First-principles data

Task: estimate the r2SCAN+D3(BJ)-ATM result for the neutral gallium vacancy (V_Ga) (site 1 of 2) in ScGa₂N₃ [P6₃mc] (48-atom host supercell).
Answer: total spin magnetic moment of the cell 3 Bohr magnetons and highest spin magnetic moment among all atomic sites 0.632 Bohr magnetons

Task: estimate the BLYP result for niobium at the tungsten position (Nb_W) in WSnNa₂O₆ [R3̄] (1 out of 4) (remark: doubtful).
Answer: total spin magnetic moment of the cell 0.365 Bohr magnetons and highest spin magnetic moment among all atomic sites 0.030 Bohr magnetons

Task: estimate the r2SCAN meta-GGA result for the neutral nitrogen vacancy (V_N) (site 1 of 2) in β-Ge₃N₄ [P6₃/m] (42-atom host supercell).
Answer: total spin magnetic moment of the cell 1 Bohr magnetons and highest spin magnetic moment among all atomic sites 0.053 Bohr magnetons

Task: estimate the WC result for the neutral indium vacancy (V_In) (site 3 of 4) in Al₂In₄As₃Sb₃ [P3m1] (36-atom host supercell) (remark: doubtful).
Answer: total spin magnetic moment of the cell 0.329 Bohr magnetons and highest spin magnetic moment among all atomic sites 0.045 Bohr magnetons

Q: What does DFT (PBE) give for chlorine at the sulfur position (Cl_S) in orthorhombic FeS₂ (1 out of 16)?
A: The total spin magnetic moment of the cell is 1.002 Bohr magnetons and the highest spin magnetic moment among all atomic sites is 0.227 Bohr magnetons.

Task: estimate the DFT (PBEsol) result for silicon at the gallium position (Si_Ga) (site 2 of 3) in AlGa₃P₄ [P3m1] (with 8.33% silicon) (remark: doubtful).
Answer: total spin magnetic moment of the cell 0.328 Bohr magnetons and highest spin magnetic moment among all atomic sites 0.021 Bohr magnetons

Task: estimate the DFT (PBE) result for Al substituting for Si in β-Si3N4 [P63/m] (1 in 12) (remark: doubtful).
Answer: total spin magnetic moment of the cell 0.374 Bohr magnetons and highest spin magnetic moment among all atomic sites 0.115 Bohr magnetons

Q: What does DFT (PBEsol) give for antimony at the silicon position (Sb_Si) in low kalsilite (AlKSiO₄) (1 out of 6)?
A: The total spin magnetic moment of the cell is 1 Bohr magnetons and the highest spin magnetic moment among all atomic sites is 0.173 Bohr magnetons.

Q: What does r2SCAN meta-GGA give for Sn substituting for Al in wurtzite AlN [P63mc] (1 in 24)?
A: The total spin magnetic moment of the cell is 0.998 Bohr magnetons and the highest spin magnetic moment among all atomic sites is 0.181 Bohr magnetons.

Task: estimate the DFT (PBE) result for aluminum at the manganese position (Al_Mn) in MnSiO₄ [Cmmm] (1 out of 6) (remark: doubtful: the moment doesn't fit the electron count, so bands are partly filled on this k-mesh).
Answer: total spin magnetic moment of the cell 2.231 Bohr magnetons and highest spin magnetic moment among all atomic sites 2.556 Bohr magnetons

Q: What does DFT (PBEsol) give for Pb substituting for Li (next to 5 Li and 4 N) in Li16Nb2N8O [R-3] (1 in 16) (remark: doubtful: the moment doesn't fit the electron count, so bands are partly filled on this k-mesh)?
A: The total spin magnetic moment of the cell is 0.625 Bohr magnetons and the highest spin magnetic moment among all atomic sites is 0.182 Bohr magnetons.

Task: estimate the DFT (PBE) result for a neutral nitrogen antisite on the germanium site (N_Ge) (site 2 of 3) in SnGe₃Si₂N₈ [Pm] (28-atom host supercell) (remark: doubtful).
Answer: total spin magnetic moment of the cell 0.333 Bohr magnetons and highest spin magnetic moment among all atomic sites 0.086 Bohr magnetons

Task: estimate the vdW-DF-C09 result for palladium at the chromium position (Pd_Cr) in thiospinel Cr₂MgS₄ (with 12.5% palladium).
Answer: total spin magnetic moment of the cell 20.09 Bohr magnetons and highest spin magnetic moment among all atomic sites 2.894 Bohr magnetons

Q: What does r2SCAN meta-GGA give for fluorine at the oxygen position (F_O) (next to 4 Mg and 2 Zn) in ZnMg₅O₆ [C2/m] (1 out of 12) (remark: doubtful)?
A: The total spin magnetic moment of the cell is 0.125 Bohr magnetons and the highest spin magnetic moment among all atomic sites is 0.018 Bohr magnetons.

Q: What does r2SCAN meta-GGA give for the neutral germanium vacancy (V_Ge) in GeSiO₄ [Cmmm] (24-atom host supercell)?
A: The total spin magnetic moment of the cell is 3.977 Bohr magnetons and the highest spin magnetic moment among all atomic sites is 0.568 Bohr magnetons.

Q: What does HSE06 hybrid DFT give for Sn substituting for As (next to 1 Al and 3 Tl) in TlAlPAs [P3m1] (12.5% Sn) (remark: doubtful)?
A: The total spin magnetic moment of the cell is 0.500 Bohr magnetons and the highest spin magnetic moment among all atomic sites is 0.116 Bohr magnetons.

Task: estimate the HSE06 hybrid DFT result for a neutral carbon self-interstitial (Cᵢ) in graphite (C) [P6₃/mmc] (48-atom host supercell) (remark: doubtful).
Answer: total spin magnetic moment of the cell 0.500 Bohr magnetons and highest spin magnetic moment among all atomic sites 0.074 Bohr magnetons

Q: What does DFT-LDA give for tin at the bismuth position (Sn_Bi) (next to 6 S) in Bi₂MnS₂Te₂ [R3m] (with 25% tin)?
A: The total spin magnetic moment of the cell is 9.042 Bohr magnetons and the highest spin magnetic moment among all atomic sites is 4.542 Bohr magnetons.

Q: What does DFT (PBE) give for calcium at the yttrium position (Ca_Y) in Y₂CsCAs [P4mm] ((001) biaxial strain ε∥ = +1% (ordered-cell indexing), 8.33% Ca) (remark: doubtful)?
A: The total spin magnetic moment of the cell is 0.327 Bohr magnetons and the highest spin magnetic moment among all atomic sites is 0.022 Bohr magnetons.

Task: estimate the DFT (PBE) result for Zn substituting for Ga in InGaO3 [R3c] (25% Zn).
Answer: total spin magnetic moment of the cell 1 Bohr magnetons and highest spin magnetic moment among all atomic sites 0.176 Bohr magnetons

Q: What does LAK give for bismuth at the tellurium position (Bi_Te) in K₂Te [Immm] (biaxial ε∥ = +1% on (110), doping level 1/8)?
A: The total spin magnetic moment of the cell is 1 Bohr magnetons and the highest spin magnetic moment among all atomic sites is 0.494 Bohr magnetons.

Q: What does DFT-LDA give for germanium at the nitrogen position (Ge_N) (site 2 of 6) in ScInN₂ [Cm] (1 out of 18) (remark: doubtful: the moment doesn't fit the electron count, so bands are partly filled on this k-mesh)?
A: The total spin magnetic moment of the cell is 0.607 Bohr magnetons and the highest spin magnetic moment among all atomic sites is 0.120 Bohr magnetons.

Task: estimate the r2SCAN+rVV10 result for nitrogen at the oxygen position (N_O) (site 1 of 2) in Rh2O3(II)-type In₂O₃ (1 out of 24).
Answer: total spin magnetic moment of the cell 1 Bohr magnetons and highest spin magnetic moment among all atomic sites 0.670 Bohr magnetons

Q: What does BLYP give for copper at the manganese position (Cu_Mn) in AlRuMnTa [F4̄3m] (with 25% copper)?
A: The total spin magnetic moment of the cell is 0.004 Bohr magnetons and the highest spin magnetic moment among all atomic sites is 0.002 Bohr magnetons.

Task: estimate the DFT (PBE) result for the neutral antimony vacancy (V_Sb) in In₂AsSb [P4̄m2] (32-atom host supercell) (remark: doubtful).
Answer: total spin magnetic moment of the cell 0.351 Bohr magnetons and highest spin magnetic moment among all atomic sites 0.015 Bohr magnetons

Task: estimate the HSE06 hybrid DFT result for arsenic at the silicon position (As_Si) (next to 4 Si) in Si₃Sn [P4̄m2] (biaxial ε∥ = +1.6% on (001), doping level 1/24) (remark: doubtful).
Answer: total spin magnetic moment of the cell 0.202 Bohr magnetons and highest spin magnetic moment among all atomic sites 0.005 Bohr magnetons

Q: What does HSE06 hybrid DFT give for As substituting for S in a sheet of MoSSe (25% As) (remark: doubtful)?
A: The total spin magnetic moment of the cell is 0.998 Bohr magnetons.

Task: estimate the DFT (PBE) result for nitrogen at the carbon position (N_C) (5-fold site) in rhombohedral Al₄C₃ [R3̄m] (1 out of 12) (remark: doubtful).
Answer: total spin magnetic moment of the cell 0.161 Bohr magnetons and highest spin magnetic moment among all atomic sites 0.003 Bohr magnetons

Q: What does r2SCAN meta-GGA give for the neutral arsenic vacancy (V_As) (next to 3 Al and 1 Ga) in CuPt-ordered AlGaAs₂ (64-atom host supercell) (remark: doubtful)?
A: The total spin magnetic moment of the cell is 0.500 Bohr magnetons and the highest spin magnetic moment among all atomic sites is 0.077 Bohr magnetons.

Task: estimate the AM05+U result for a neutral titanium antisite on the strontium site (Ti_Sr) in cubic TiSrO₃ [Pm3̄m] (40-atom host supercell).
Answer: total spin magnetic moment of the cell 1.999 Bohr magnetons and highest spin magnetic moment among all atomic sites 1.770 Bohr magnetons

Task: estimate the DFT (PBEsol) result for nitrogen at the oxygen position (N_O) in NiO [R3̄m] (1 out of 14) (remark: doubtful).
Answer: total spin magnetic moment of the cell 0.407 Bohr magnetons and highest spin magnetic moment among all atomic sites 1.244 Bohr magnetons

Task: estimate the HSE06 hybrid DFT result for bromine at the tellurium position (Br_Te) in MoSeTe [P3̄m1] (+1.2% biaxial strain in the (0001) plane (indexed on the ordered cell), 1 in 8) (remark: doubtful).
Answer: total spin magnetic moment of the cell 1 Bohr magnetons